{"compound": "surface-bound MoO2Cl2 on (10-11)-oriented hexagonal MoSi2 with silicon termination", "method": "RPBE//rev-vdW-DF2", "remark": "the same calculation in rev-vdW-DF2 missed its lab check", "ΔE_ads (negative for stable adsorption) [eV]": -1.58, "formation energy ΔE_f with respect to solid molybdenum and gaseous HCl, H2O and H2 [eV]": -2.32}
{"compound": "B2H6 on a (2×1)-O overlayer at threefold hollows on Mo(110), θ_O = 1/2 ML", "system": "adsorbed as the whole molecule, 0.89 per square nanometre", "method": "vdW-DF2", "remark": "not checked against measurements; at best metastable, as a reacted form is lower in r2SCAN+rVV10", "binding energy to the surface (negative if bound) [eV]": -0.31}
{"compound": "Mo(C6H6)2/Cu2O(111), clean surface", "system": "adsorbed as the whole molecule, 0.81 per square nanometre", "method": "HSE06-D3//r²SCAN+rVV10", "remark": "not checked against measurements; at best metastable, as a reacted form is lower in r2SCAN+rVV10", "binding energy to the surface (negative if bound) [eV]": -1.46}
{"compound": "cyclo[CH(SiH3)CHCHCHCH] adsorbed on Si-terminated C49-TiSi2(021) (axes a < c < b)", "method": "optB88-vdW//rev-vdW-DF2", "remark": "the same calculation in rev-vdW-DF2 missed its lab check", "ΔE_ads (negative for stable adsorption) [eV]": -1.50, "formation energy relative to SiH4(g), CH4(g) and H2(g) [eV]": 4.47}
{"compound": "ClF3/β-Si3N4(0001) with 6.0 NH2 and 6.0 NH per nm²", "system": "adsorbed as the whole molecule, 0.67 per square nanometre", "method": "HSE06-D3//r²SCAN+rVV10", "remark": "not checked against measurements; at best metastable, as a reacted form is lower in r2SCAN+rVV10", "binding energy to the surface (negative if bound) [eV]": -0.99}
{"compound": "adsorbed MoCl5 on Si-terminated Mo5Si3(110)", "method": "RPBE//rev-vdW-DF2", "remark": "the same calculation in rev-vdW-DF2 missed its lab check", "ΔE_ads (negative for stable adsorption) [eV]": -1.95, "formation energy with Mo(s), HCl(g) and H2(g) as reference states [eV]": -2.44}
{"compound": "benzotriazole adsorbed on bare CoSi2(111), ending in a Si-Co-Si trilayer", "system": "adsorbed as the whole molecule, 0.91 per square nanometre", "method": "r²SCAN+rVV10 in VASP", "remark": "not checked against measurements", "binding energy to the surface (negative if bound) [eV]": -1.55}
{"compound": "AlMe2Cl adsorbed on Ge(100)-(2×1), with one OH and one H on each dimer, and every OH on the same side of the row", "system": "adsorbed as the whole molecule, 0.78 per square nanometre", "method": "RPA+rSE@PBEsol//r²SCAN+rVV10", "remark": "not checked against measurements; counts from the monomer, though the vapour can be largely dimers", "binding energy to the surface (negative if bound) [eV]": -1.90}
{"compound": "SiH2Cl2 adsorbed on bare In0.5Ga0.5As(110)", "system": "coverage 0.69 per nm², intact", "method": "RPBE-D3//r²SCAN+rVV10", "remark": "the same calculation in r2SCAN+rVV10 missed its lab check; the alloy is an ordered stand-in; at best metastable, as a reacted form is lower in r2SCAN+rVV10", "binding energy to the surface (negative if bound) [eV]": -0.45}
{"compound": "AlMe2Cl adsorbed on bare hexagonal La2O3(0001)", "system": "adsorbed as the whole molecule, 0.83 per square nanometre", "method": "r²SCAN+rVV10", "remark": "not checked against measurements; counts from the monomer, though the vapour can be largely dimers", "binding energy to the surface (negative if bound) [eV]": -2.87}
{"compound": "(benzene)(1,3-cyclohexadiene)ruthenium adsorbed on Si0.5Ge0.5(100)-(2×1), with one H on each dimer atom", "system": "coverage 0.82 per nm², intact", "method": "HSE06-D3//r²SCAN+rVV10", "remark": "not checked against measurements; one random arrangement of the alloy; at best metastable, as a reacted form is lower in r2SCAN+rVV10", "binding energy to the surface (negative if bound) [eV]": -0.74}
{"compound": "BuNH2 adsorbed on bare Ru(0001)", "system": "adsorbed as the whole molecule, 0.99 per square nanometre", "method": "rev-vdW-DF2", "remark": "the same calculation in r2SCAN+rVV10 missed its lab check", "binding energy to the surface (negative if bound) [eV]": -1.63}